First-principles data

Within DFT (r2SCAN), Re on Si's site at the perfect screw dislocation in Si (space group Fd-3m) (Burgers vector 1/2⟨110⟩, line along ⟨110⟩, core structure: glide set, reconstructed with a double period, one defect per 15.4 Å of line) is found to have a shortest interatomic distance to Re at the core in charge state -1 of 2.33 Å, a Löwdin Q(Re), core site, charge state -1 of 0.04 e, a distance from the dislocation core center to the most stable site, q = -1 of 1.4 Å and a Voronoi excess volume, before segregation, of its most favourable core site at charge -1 of 4.7 %.